We ran HSE06-D3(BJ)//r2SCAN+rVV10 on the etch step (*NH)(*O)2SiF + HF(g) + NH3(g) → (*O)2SiF2···*NH2 + NH3(g) (HF adding across the Si-N back bond, with NH3 as the proton's relay; NH in place of one of the site's O neighbours) on hydroxylated α-cristobalite SiO2(101) surface with a single-silanol density of 4.9 OH/nm² (1.63 nm² surface cell) (remark: not checked against measurements; a proton is already shared or passed in the adsorbed state) and found that its joint adsorption energy of both molecules prior to reaction, with negative values for bound states is -1.49 eV.
When the etch step (*N)2(*NH)SiH + HF(g) + HF(g) → (*N)2(*NH)SiF + HF(g) + H2(g) (HF replacing H, with a second HF as the proton's relay) on (0001) β-Si3N4 bearing 6.0 Si-H bonds and 6.0 NH groups per nm² (1.50 nm² surface cell) is calculated with HSE06-D3(BJ)//r2SCAN+rVV10 with a CCSD(T) cluster correction (remark: not checked against measurements), the simultaneous adsorption energy of both reactant molecules (below zero when bound) is -0.80 eV, the overall reaction energy (isolated reactants to isolated products) is -1.52 eV, the ΔE (separated reactants → adsorbed products) is -1.92 eV and the product desorption energy (total for both gas molecules) is 0.40 eV.